Calculations on an oxygen–oxygen defect pair (O_i–O_i) in o-HfO2 (Pca21) (charge -1, spin 1/2, about C1 symmetry, nucleus: Hf with 8 O at 2.03 to 2.29 Å, 4.29 Å from the atom with the most spin) with HSE06 (remark: this charge is never the stable one; the electron may be partly the host's own; the isotropic part lacks core polarization) yield a smallest-magnitude principal value of the ¹⁷⁷Hf hyperfine tensor of 4.81 MHz, an intermediate-magnitude principal value of the ¹⁷⁷Hf hyperfine tensor of 4.88 MHz and a largest-magnitude principal value of the ¹⁷⁷Hf hyperfine tensor of 16.4 MHz.
With HSE06, we obtain for a fluorine–gallium defect pair (F_O–Ga_Hf) in Hf1 O4 Zr1 (Pc) (polar orthorhombic phase, Hf and Zr in alternate (001) planes, charge +1, spin 1/2, on the O site with 2 Hf and 1 Zr at a mean 2.11 Å, about C1 symmetry, nucleus: Hf with 7 O at 2.01 to 2.40 Å, 2.4 Å from the atom with the most spin) (remark: a lower, rearranged state exists; the isotropic part lacks core polarization) a smallest-magnitude principal value of the ¹⁷⁷Hf hyperfine tensor of -9.25 MHz, an intermediate-magnitude principal value of the ¹⁷⁷Hf hyperfine tensor of -9.79 MHz and a largest-magnitude principal value of the ¹⁷⁷Hf hyperfine tensor of -11.5 MHz.